DFT results

formula & case & functional & remark & change in vacuum level on surface modification, aligned to the potential in the slab interior [eV] \\
\hline
clean p(2×2)-reconstructed Si(100) surface with asymmetric (buckled) dimers after uptake of 8.5 H atoms/nm² & 1.18 nm² supercell & RPBE//r2SCAN+rVV10 & a rebuilt layer, which a real surface needn't reach; r2SCAN+rVV10 missed its lab check on level shifts & -0.32 \\
α-Al$_{2}$O$_{3}$(0001) (initially bare) after replacement of 0.7 O/nm² with 2 F per O & 1.37 nm² supercell & rev-vdW-DF2//r2SCAN+rVV10 & - & 0.54 \\
initially bare monoclinic HfO2(-111), after adsorbing 5.3 HCl per nm² & 1.31 nm² cell & r2SCAN+rVV10 & a rebuilt layer, which a real surface needn't reach & 0.66 \\
Si$_{0.5}$Ge$_{0.5}$(100)-(2×1) with one H per dimer atom, after adsorption of 1.6 HF per nm² & 1.23 nm² supercell & RPBE//r2SCAN+rVV10 & a rebuilt layer, which a real surface needn't reach; one random arrangement of the alloy; r2SCAN+rVV10 missed its lab check on level shifts & 0.18 \\